Simulation summary

r2SCAN meta-GGA gives Pd4Fe3 (space group I4/mmm) a density of 10.14 g/cm³, an energy above competing phases of 7 meV/atom, a cohesive energy of 4.48 eV/atom and a states at Fermi level of 0.61 per eV per atom.

r2SCAN+rVV10 gives Cs2LiNbTe4 (space group Fddd) a density of 4.48 g/cm³, an energy above competing phases of 25 meV/atom and a cohesive energy of 3.47 eV/atom.